First-principles data

compound & space group & system & method & remark & result \\
\hline
C8H20Cl4Se2Sn & P21/c, monoclinic & at 2 GPa & rVV10 & - & electron effective mass m* 1.71 m_0 \\
thiourea & P21212, orthorhombic & - & vdW-DF-cx & - & theoretical Eg 3.1 eV \\
O3RuTi & R3c, rhombohedral & - & PBEsol & - & volume 10 Å³/atom \\
Ge7Si & P-4m2, tetragonal & - & AM05 & - & volume 23 Å³/atom \\
VRh & P4/mmm & at 9 GPa & WC & - & theoretical Eg 0.0 eV \\
Ir2Ti3Zr3 & R32, rhombohedral & - & HISS & - & theoretical Eg 0.0 eV \\
LiIO3 & P63 & +1% uniaxial strain along [0001] & MACE-MPA-0 (machine-learned potential) & - & strain energy 0.201 meV atom⁻¹; σ_uniaxial (tensile > 0) 0.465 GPa \\
Ir2RhTe8 & P-1, triclinic & - & r²SCAN & - & calculated density 9.119 g/cc; ⟨dNN⟩ 2.672 Å; lattice parameter a 6.493 Å; unit-cell parameter b 6.493 Å; c lattice constant 6.516 Å; Te-site bond distance averaged over the first neighbor shell 2.742 Å \\
Tl2MnF6 & P-3m1 & - & PBEsol & - & volume 16 Å³/atom \\
C3SiZr8 & R-3m, rhombohedral & at 4 GPa & r²SCAN & - & relative change in volume ΔV/V0 -3.498 % \\
As6Ba4BiLi8Sn & I-42m, tetragonal & - & GAM & - & E_f -0.4 eV atom⁻¹ \\
Mo2V & P21/m, monoclinic & - & WC & - & E_f -0.1 eV atom⁻¹ \\
Cl6KSc2 & P-31m, trigonal & on the lattice of KSc2Br6 & r²SCAN & - & theoretical Eg 0.0 eV \\
MnNi3Pd3Pt & P-4m2, tetragonal & - & PBEsol+DMFT & - & maximum dynamically screened moment of a d shell in the paramagnetic state 3.843 μ_B; max. instantaneous d moment 3.958 μ_B \\
copper germanium selenide & Cm, monoclinic & - & r²SCAN & - & compression modulus 65 GPa \\
AgCuFe2O4 & P-6m2, hexagonal & - & PBEsol & doubtful: it relaxed to a cell whose proportions differ from the given one's by over 8% & E_f -1.0 eV atom⁻¹ \\